- monoclinic BaSeF(111) (space group #12): DFT (r2SCAN) (remark: perhaps lowered by a distortion) surface energy 0.3 J/m²
- WSi12As6 (space group R-3), (2-1-19) surface: DFT (r2SCAN) (remark: perhaps lowered by a distortion) surface energy 0.5 J/m²